Computed values

β-Sn, -2% (110) biaxial strain by r2SCAN -> density of states within about 0.2 eV of the Fermi level 0.435 states/eV per atom, mean Fermi velocity 13.48 10⁵ m/s, Drude plasma energy (mean over directions) 9.181 eV, resistivity times mean free path, ρλ (mean over directions) 8.585 10⁻¹⁶ Ω m², energy relative to the unstrained cell 7.707 meV/atom, mean in-plane stress, positive in tension -2.250 GPa
TiHf2B6 in P6/mmm, same cell size and shape as ScHf2B6 by r2SCAN -> density of states within about 0.2 eV of the Fermi level 0.115 states/eV per atom
PbCdSn2Sb4 in I-4 by HSE06 -> density of states within about 0.2 eV of the Fermi level 0.177 states/eV per atom
Mg2SnTe3 in P-3m1 by PBEsol -> density of states within about 0.2 eV of the Fermi level 0.048 states/eV per atom, shear modulus (Hill average) 26.90 GPa, Young's modulus (Hill average) 68.08 GPa, elastic constant C11 81.35 GPa, elastic constant C12 29.11 GPa, elastic constant C13 34.22 GPa